We ran PBE+D3(BJ) on VSnS4 in C2/m (+1.6% uniaxial strain along [001]) and found that its net magnetic moment is 0.1 μB per atom. When Zn4MgS4Se in No. 160 is calculated with DFT-PBEsol, the mean electron effective mass is 0.16 electron masses.